{"compound": "tetragonal Co2TmB2C", "space_group": "I4/mmm, tetragonal", "system": "(100) surface, d_slab = 3.5 Å", "method": "DFT-PBEsol", "surface energy γ [J/m²]": 2.49}
{"compound": "tetragonal AlGa2InAs4", "space_group": "I-42m, tetragonal", "method": "SCAN0", "calculated maximum gap around the Fermi energy [eV]": 2.022, "calculated E_gap (HOMO-LUMO) [eV]": 2.022}